First-principles data

Q: What does PET-OMAD-S (machine-learned potential) give for GaAl2PN2 (C2)?
A: The mixing enthalpy with respect to Immm Al2GaP3 and Immm Al2GaN3 is 275.5 meV/atom.